rev-vdW-DF2//r2SCAN+rVV10 run on (0001) face of beta-Si3N4 carrying 6.0 OH and 6.0 NH groups per square nanometer, etch step (*N)2(*NH)SiF + HF(g) → (*N)2SiF2···*NH2 (HF adding across the Si-N back bond (to *NH)), 1.50 nm² cell (remark: not checked against measurements; the surface is metastable, as it has a lower form) finished: adsorption energy before reaction (negative if bound) = -0.38 eV, reaction energy (from the separated reactants to the product) = 0.31 eV
r2SCAN+rVV10 run on 4H-SiC(11-20) that is otherwise covered with H, reaction SiCl4(g) → SiCl3* + Cl* (dissociative adsorption; SiCl3 goes to the C atom and Cl to the Si atom) at two bonded surface atoms (bare Si and bare C), 1.07 nm² cell (remark: not checked against measurements) finished: adsorption energy before reaction (negative if bound) = -0.47 eV, reaction energy (from the separated reactants to the product) = -1.53 eV
ωB97M-V//r2SCAN+rVV10 run on α-cristobalite SiO2(101) with 4.9 single silanols per nm², reaction O-Hf(C5H5)(NMe2)2* + MeOH → O-Hf(C5H5)(NMe2)(OMe)* + HNMe2 (co-reactant's ligand exchange; following O-H* + HfCp(NMe2)3 → O-Hf(C5H5)(NMe2)2* + HNMe2; the grafted Hf is bonded to one O of the surface), 1.63 nm² cell (remark: not checked against measurements) finished: adsorption energy before reaction (negative if bound) = -0.78 eV, reaction energy (from the separated reactants to the separated products) = -0.55 eV, reaction energy (from the separated reactants to the separated products, at the best site found) = -0.77 eV, reaction energy (from the separated reactants to the adsorbed products, before desorption) = -0.78 eV, desorption energy of the gaseous product = 0.23 eV
HSE06-D3(BJ)//r2SCAN+rVV10 with a CCSD(T) cluster correction run on Si(110) with a monolayer of H (one on each outermost Si atom), etch step (*Si)(*SiH)2SiH + CF2(g) → (*Si)(*SiH)SiH-CF2-*SiH (CF2 inserting into the Si-Si chain bond), 1.25 nm² cell (remark: not checked against measurements) finished: adsorption energy before reaction (negative if bound) = -0.12 eV, reaction energy (from the separated reactants to the product) = -1.36 eV
r2SCAN+rVV10 run on clean InP(110), reaction SiH4(g) → SiH3* + H* (dissociative adsorption; SiH3 goes to the P atom and H to the In atom) at two bonded surface atoms (bare In and bare P), 1.47 nm² cell (remark: not checked against measurements) finished: adsorption energy before reaction (negative if bound) = -0.36 eV, reaction energy (from the separated reactants to the product) = -0.74 eV
HSE06-D3(BJ)//r2SCAN+rVV10 with a CCSD(T) cluster correction run on Ge(111) with a monolayer of H (one on each outermost Ge atom), etch step (*Ge)3GeH + H2O(g) → (*Ge)3Ge(OH) + H2(g) (H2O replacing H), 1.25 nm² cell (remark: not checked against measurements) finished: adsorption energy before reaction (negative if bound) = -0.10 eV, reaction energy (from the separated reactants to the separated products) = 0.07 eV, reaction energy (from the separated reactants to the adsorbed products, before desorption) = 0.00 eV, desorption energy of the gaseous product = 0.06 eV
HSE06-D3(BJ)//r2SCAN+rVV10 with a ωB97M-V cluster correction run on Si0.5Ge0.5(100)-2×1 with one H saturating the dangling bond of each dimer atom, etch step (*GeH)(*Si)2SiH + HCl(g) → (*GeH)(*Si)SiHCl + *SiH (HCl breaking the Si-Si back bond), at the Si that starts bonded to H at 1.49, Si at 2.35, Si at 2.36 and Ge at 2.46 Å, whose 2.36 Å bond breaks, 1.22 nm² cell (remark: not checked against measurements; one random arrangement of the alloy) finished: adsorption energy before reaction (negative if bound) = -0.19 eV, reaction energy (from the separated reactants to the product) = -0.40 eV
HSE06-D3(BJ)//r2SCAN+rVV10 run on OH-covered amorphous InGaZnO4 (6.9 nm⁻²), etch step HF(g) → F (on 1 In) + H (on 1 O) (HF splitting its H-F bond, starting over In and O), 1.16 nm² cell (remark: not checked against measurements; one patch of a glass that a learned potential made; the surface is metastable, as it has a lower form) finished: adsorption energy before reaction (negative if bound) = -0.59 eV, reaction energy (from the separated reactants to the product) = -0.74 eV
ωB97M-V//r2SCAN+rVV10 run on hydroxylated α-Al2O3(0001) with 15.3 bridging OH/nm², reaction O-H* + BCl3 → O-BCl2* + HCl (first ligand exchange), 1.37 nm² cell (remark: not checked against measurements) finished: adsorption energy before reaction (negative if bound) = -1.53 eV
HSE06-D3(BJ)//r2SCAN+rVV10 run on amorphous HfO2 with 6.7×10¹⁴ F atoms/cm², ligand transfer F* + Al(C2H5)3 → C2H5* + AlF(C2H5)2, which hands C2H5 to a top Hf atom (originally bonded to 5 F and 1 O), 1.19 nm² cell (remark: not checked against measurements; one patch of a glass that a learned potential made; the surface is metastable, as it has a lower form) finished: adsorption energy before reaction (negative if bound) = -1.72 eV, reaction energy (from the separated reactants to the separated products) = 0.11 eV, reaction energy (from the separated reactants to the adsorbed products, before desorption) = -1.84 eV, desorption energy of the gaseous product = 1.95 eV